Calculated properties

[DFT (r2SCAN)] Ba1 O6 Pd1 Pt1 [P312, trigonal]: bulk over shear modulus = 2.75, longitudinal sound speed = 4.63 km/s, transverse sound speed = 2.29 km/s, mean sound speed = 2.57 km/s, Debye temperature = 309 K, minimum lattice thermal conductivity = 0.84 W/(m K)
[DFT (r2SCAN)] Hf5 N4 Sc1 [C2/m, monoclinic] (remark: metallic, and in good metals electrons carry most of the heat): bulk over shear modulus = 1.71, longitudinal sound speed = 5.50 km/s, transverse sound speed = 3.16 km/s, mean sound speed = 3.51 km/s, Debye temperature = 435 K, minimum lattice thermal conductivity = 1.1 W/(m K)
[DFT (r2SCAN)] Bi1 Cl1 O2 Sr1 [Cmcm, orthorhombic]: bulk over shear modulus = 2.51, longitudinal sound speed = 3.41 km/s, transverse sound speed = 1.74 km/s, mean sound speed = 1.95 km/s, Debye temperature = 213 K, minimum lattice thermal conductivity = 0.52 W/(m K)
[r²SCAN+rVV10] C9H9NO2S [P-1, triclinic]: bulk over shear modulus = 2.45, longitudinal sound speed = 3.73 km/s, transverse sound speed = 1.92 km/s, mean sound speed = 2.15 km/s, Debye temperature = 298 K, minimum lattice thermal conductivity = 0.92 W/(m K)
[r²SCAN+rVV10] Cl8 Hg2 Pd1 Rb2 [C2/m, monoclinic]: bulk over shear modulus = 1.99, longitudinal sound speed = 2.61 km/s, transverse sound speed = 1.43 km/s, mean sound speed = 1.60 km/s, Debye temperature = 159 K, minimum lattice thermal conductivity = 0.34 W/(m K)
[DFT (r2SCAN)] V5W4Rh [P4/mmm] (remark: metallic, and in good metals electrons carry most of the heat): bulk over shear modulus = 3.52, longitudinal sound speed = 5.28 km/s, transverse sound speed = 2.40 km/s, mean sound speed = 2.70 km/s, Debye temperature = 332 K, minimum lattice thermal conductivity = 0.95 W/(m K)
[r²SCAN+U] Ge2 Ni1 O6 Zn1 [C2/c, monoclinic]: bulk over shear modulus = 2.11, longitudinal sound speed = 6.07 km/s, transverse sound speed = 3.27 km/s, mean sound speed = 3.65 km/s, Debye temperature = 489 K, minimum lattice thermal conductivity = 1.4 W/(m K)
[DFT (r2SCAN)] TiPt12In3 [P4/mmm] (remark: metallic, and in good metals electrons carry most of the heat): bulk over shear modulus = 2.96, longitudinal sound speed = 4.29 km/s, transverse sound speed = 2.07 km/s, mean sound speed = 2.33 km/s, Debye temperature = 276 K, minimum lattice thermal conductivity = 0.74 W/(m K)
[r²SCAN+rVV10] C8H10FN3O5 [P21]: bulk over shear modulus = 2.17, longitudinal sound speed = 4.14 km/s, transverse sound speed = 2.21 km/s, mean sound speed = 2.47 km/s, Debye temperature = 357 K, minimum lattice thermal conductivity = 1.1 W/(m K)
[r²SCAN+rVV10] chalcopyrite silver gallium diselenide [I-42d, tetragonal]: bulk over shear modulus = 4.05, longitudinal sound speed = 3.75 km/s, transverse sound speed = 1.62 km/s, mean sound speed = 1.82 km/s, Debye temperature = 187 K, minimum lattice thermal conductivity = 0.46 W/(m K) [experimental value: Debye temperature 156 K (chalcopyrite)]
[DFT (r2SCAN)] monocalcium aluminate [P21/m, monoclinic]: bulk over shear modulus = 1.69, longitudinal sound speed = 9.13 km/s, transverse sound speed = 5.25 km/s, mean sound speed = 5.83 km/s, Debye temperature = 797 K, minimum lattice thermal conductivity = 2.3 W/(m K)
[DFT (r2SCAN)] Cm6TeO12 [R-3, rhombohedral]: bulk over shear modulus = 2.25, longitudinal sound speed = 4.58 km/s, transverse sound speed = 2.42 km/s, mean sound speed = 2.70 km/s, Debye temperature = 327 K, minimum lattice thermal conductivity = 0.86 W/(m K)